Calculated properties

PET-MAD-S 1.6 (machine-learned potential) gives hexagonal ordered KCd0.5Hg0.5Sb (P-6m2) a lowest optical phonon frequency at Γ (imaginary shown as negative) of 31.10 cm⁻¹.